Calculations on hexagonal Na₃P with PBE yield a theoretical energy gap of 0.48 eV.
Calculations on W5Ge3 (I4/mcm) with PBE yield a theoretical energy gap of 0.00 eV.
Calculations on the lutetium yttrium aluminum oxide Lu₂YAlO₆ (I4/m) (same cell size and shape as Lu₂ScAlO₆) with PBE yield an effective mass of electrons of 1.01 mₑ.
Calculations on the niobium titanium tungsten nitride NbTi₂W₃N₆ (P3m1) (5 GPa) with r2SCAN yield a relative change in volume ΔV/V_0 of -1.401 %.
With r2SCAN, we obtain for BaPbZr2O6 (Amm2) (at 9 GPa) an effective mass of electrons of 0.62 mₑ.
With PBE, we obtain for intermetallic MoRh (R-3m) a density ρ of 11.11 g cm⁻³, an average nearest-neighbour interatomic distance of 2.754 angstrom, a lattice parameter a of 2.754 angstrom, a lattice constant c of 13.58 angstrom and a mean distance d_avg of the 12 nearest atoms from the Rh site of 2.760 angstrom.
With PBE, we obtain for the lithium copper chloride Li₂CuCl₃ (P-3m1) a theoretical min. direct gap of 2.529 eV.
With PBEsol, we obtain for the scandium copper indium oxide ScCu₂InO₄ (C2/m) ((100) in-plane biaxial strain of +2.4%) a strain energy E_s of 8.218 meV/atom and a mean in-plane stress σ_∥ (positive = tensile) of 4.285 GPa.
With PBE+U, we obtain for LiCrSiO4 (Pnma) a lattice parameter a of 10.19 angstrom, a unit-cell edge length b of 5.773 angstrom and a lattice constant c of 4.769 angstrom.
Calculations on RhIrO4 (Pmn21) (+2.25% uniaxial strain along [100]) with PBE yield a density of states within about 0.4 eV of the Fermi energy of 0.515 states/eV per atom.
With PBE, we obtain for the lutetium ruthenium cobalt germanide Lu₄RuCo₆Ge₆ (Im-3m) a theoretical lowest unoccupied minus highest occupied band energy on the Brillouin-zone sampling grid (can exceed the band gap, 0 if smaller than 0.1 eV) of 0.00 eV.
With PBE+D4, we obtain for rock-salt BiSe (3 GPa) a theoretical energy gap of 0.00 eV.